{"compound": "OH-terminated α-cristobalite SiO2(101) with 4.9 OH nm⁻² as single silanols", "system": "reaction O-SiH2(NMe2)* + H2O → O-SiH2(OH)* + HNMe2 (co-reactant's ligand exchange; following O-H* + SiH2(NMe2)2 → O-SiH2(NMe2)* + HNMe2; the grafted Si is bonded to one O of the surface), simulation cell of area 1.63 nm²", "method": "r2SCAN+rVV10", "Si-O distance at the transition state (a bond that the reaction forms) [Å]": 2.21, "H-O distance at the transition state (a bond that the reaction forms) [Å]": 1.24, "H-N distance at the transition state (a bond that the reaction forms) [Å]": 1.06, "O-H distance at the transition state (a bond that the reaction breaks, shorter of two) [Å]": 1.17, "O-H distance at the transition state (a bond that the reaction breaks, longer of two) [Å]": 1.61, "Si-N distance at the transition state (a bond that the reaction breaks) [Å]": 1.87}
{"compound": "pristine Cu(111)", "system": "C atom (bonded to 3 H and S; one of 2 alike) of intact adsorbed Me2S2, 1.14 nm⁻² coverage", "method": "r2SCAN+rVV10", "remark": "at best metastable, as a reacted form is lower", "bond length C-H [Å]": 1.09, "bond length C-S [Å]": 1.82, "height above the adsorbate-free surface's top heavy atom [Å]": 3.3}
{"compound": "amorphous SnO2", "system": "reaction Sn-O + NH3 → Sn-NH2 + H-O of one molecule with one Sn-O bond, at one 2.06 Å bond picked as typical, with the attacked Sn bonded to 5 O, and the leaving O to 3 Sn at angles of 119° and 131° to the bond", "method": "rev-vdW-DF2 on r2SCAN+rVV10 geometries", "remark": "not checked against measurements; a learned potential made the glass; other bonds change too; the search is unsure in glasses with a metal", "energy of the molecule beside the bond before it reacts (relative to the free gas and the empty glass) [eV]": 2.14}
{"compound": "Al2O3", "space_group": "R-3c", "system": "decohesion at a (01-12) layer of silicon atoms substituting for aluminum, corundum-type structure, 2.05 Si per nm² or 1 per 2 primitive cells of the plane, neutral cell, cut between atomic planes 1.35 Å apart, with O outermost on both sides, with Si in the crystal before cleaving", "method": "r2SCAN meta-GGA", "Bader charge of Si [e]": 2.44, "shortest Si-O distance [Å]": 1.728, "magnetic moment of Si [μB]": 0.39, "expansion normal to the sheet [Å]": 0.06}
{"compound": "ordered Hf0.5Zr0.5O2", "space_group": "Pc", "system": "defect pair of magnesium replacing hafnium and tantalum replacing hafnium (Mg(Hf)–Ta(Hf)), spin-1/2 center of approximate C1 symmetry in the 0 charge state, polar o-phase, Hf and Zr ordered on alternate (001) planes", "method": "DD-PBE0 on HSE06 geometries", "net spin on all the Hf atoms [electrons]": -0.01, "net spin on all the Mg atoms [electrons]": 0.00, "net spin on all the O atoms [electrons]": 1.03, "net spin on all the Ta atoms [electrons]": 0.00, "net spin on all the Zr atoms [electrons]": -0.02}
{"compound": "amorphous indium-zinc oxide (1:1 In:Zn)", "system": "O atom (bonded to 2 In and 2 Zn; 3.90 Å from the defect) at interstitial H (charge -1; as a hydroxyl; nearest metals In at 2.6 Å, Zn at 2.6 Å, In at 2.6 Å, In at 2.9 Å and Zn at 2.9 Å)", "method": "r2SCAN meta-GGA", "remark": "not checked against measurements; a learned potential made the glass; metals trap two of the electrons, and in HSE06 such forms are almost never as stable as charge +1; includes a lasting rearrangement of the glass; without the cell's charged background, about 0.2 eV higher per unit of positive charge; with the core hole its sign may differ", "initial-state O 1s binding-energy shift (relative to its element's mean in the defect-free film) [eV]": 0.15, "initial-state O 1s binding-energy shift (relative to the same atom without the defect) [eV]": 0.09}
{"compound": "ferroelectric orthorhombic HfO2", "system": "defect pair of fluorine replacing oxygen and titanium replacing hafnium (F(O)–Ti(Hf)), charge 0, spin 1/2, on the O site with 3 Hf at a mean 2.10 Å, about C1 symmetry, nucleus: F with 1 Ti at 2.15 Å and 2 Hf at 2.26 to 2.27 Å, part of the defect, 2.15 Å from the atom with the most spin", "method": "HSE06 hybrid DFT", "remark": "the electron may be partly the host's own; in a test radical the isotropic part was over 25% off the all-electron value", "isotropic ¹⁹F hyperfine coupling a [MHz]": -3.01, "axial ¹⁹F hyperfine coupling b (A∥ = a + 2b) [MHz]": 10.7}
{"compound": "fluorinated bixbyite Y2O3(111), with 3.1 bridging F per nm²", "system": "surface Y atom (bonded to 5 O and F, and to O of the adsorbate; 1.2 Å below the adsorbate-free surface's top heavy atom) beside reacted MoO2Cl2 (split into ClMoO2 (on O and Y) and Cl (on Y)), coverage 0.52 per nm²", "method": "r2SCAN ΔSCF on r2SCAN+rVV10 geometries", "remark": "its lab check passed, but had no case like this; other products may be lower; less sure for a transition metal in a compound", "core-level Y 3d5/2 binding-energy shift (relative to the substrate's own line) [eV]": 0.73, "initial-state part of the Y 3d5/2 shift (relative to the substrate's own line) [eV]": 0.69, "final-state (screening) part of the Y 3d5/2 shift (relative to the substrate's own line) [eV]": 0.04}
{"compound": "wurtzite AlN", "space_group": "P63mc", "system": "C on N's site next to C on N's site, charge +3, spin 1/2, about Cs symmetry, nucleus: Al with 3 N at 1.85 to 1.86 Å and 2 C at 2.05 to 2.30 Å, 2.05 Å from the atom with the most spin", "method": "DD-PBE0 on HSE06 geometries", "quadrupole coupling eQVzz/h of ²⁷Al [MHz]": 12.9, "net spin on the atom (in its Voronoi cell) [electrons]": 0.068}
{"compound": "bilayer of α-In2Se3-type Al2Te3 (fourfold side down) in AbBcA BcCaB stacking", "system": "registry given bottom first, anions in caps", "method": "rev-vdW-DF2", "remark": "not checked against measurements; rough, as the gap is nearly or fully closed", "valence band maximum relative to the vacuum above [eV]": -5.703, "conduction band minimum relative to the vacuum above [eV]": -5.670}
{"compound": "As_Ga near the Al2O3/cation-terminated In0.5Ga0.5As(001) interface", "system": "6.5 Å into the In0.5Ga0.5As from interface 1, the upper cation-terminated (001) face of In0.5Ga0.5As against Al2O3, at a site bonded to 4 As, Fermi level at the VBM of In0.5Ga0.5As, against grey As and α-Ga", "method": "HSE06 hybrid DFT", "remark": "one site in one model; a hybrid's energy for a metal is a doubtful reference; not checked against measurements", "formation energy (charge +1) [eV]": 1.78, "formation energy (charge 0) [eV]": 2.17}
{"compound": "reaction Ru(dmbd)(CO)3* → Ru(CO)3* + dmbd* on Al-terminated RuAl(100) precovered with 14.9 Al per nm²", "system": "1.61 nm² cell, dmbd: 2,3-dimethylbutadiene", "method": "r2SCAN+rVV10//rev-vdW-DF2", "remark": "the same calculation in rev-vdW-DF2 missed its lab check on clean surfaces' barriers; the barrier may be far too high, as the path may not begin at the reactant's lowest pose; the layer is metastable; only an estimate, as no saddle converged; further bonds break past the saddle", "energy of the transition state relative to the gas-phase reactant [eV]": -0.88}
{"compound": "COOH adsorbed on the Ru(10-15) surface with 1.8 preadsorbed Cp ligands per nm²", "system": "A = 1.69 nm²", "method": "r2SCAN+rVV10//rev-vdW-DF2", "remark": "the same calculation in rev-vdW-DF2 missed its lab check on clean surfaces; the clean surface's cell may differ in width", "change in adsorption energy from the clean surface (positive if weaker) [eV]": -0.16}
{"compound": "baddeleyite (ZrO2)", "system": "rhodium replacing zirconium (Rh(Zr)), charge +2, spin 3/2, about C1 symmetry, nucleus: Zr with 7 O at 2.03 to 2.29 Å, 3.8 Å from the atom with the most spin", "method": "DD-PBE0 on HSE06 geometries", "remark": "a lower, rearranged state exists", "net spin on the atom (in its Voronoi cell) [electrons]": -0.013}
{"compound": "SiO2 on Si0.75Ge0.25(110) strained to Si", "system": "Si dangling bond (backed by two O and one Si) with B in place of the Si (charge 0; 1.1 Å into the amorphous SiO2 from the interface; nearest its centre are B at 0.0 Å, O at 1.4 Å and O at 1.4 Å) in a stack", "method": "PBEsol on HSE06 geometries", "remark": "atoms' shifts narrowly missed their lab check; one small model of the interface", "initial-state O 1s binding-energy shift caused by the defect (one atom 4.0 Å from the defect's centre, the higher in value of 2 sorts there) [eV]": 0.15, "initial-state O 1s binding-energy shift caused by the defect (one atom 4.1 Å from the defect's centre) [eV]": -0.03}
{"compound": "Hf atom occupying an W site in amorphous W36Si14N50", "system": "averaged over the different sites", "method": "r2SCAN meta-GGA", "remark": "a learned potential made the glass", "Bader charge of Hf [e]": 2.01, "Bader volume of Hf [Å³]": 12.3, "magnetic moment of Hf [μB]": 0, "distance from Hf to its nearest atom [Å]": 2.10}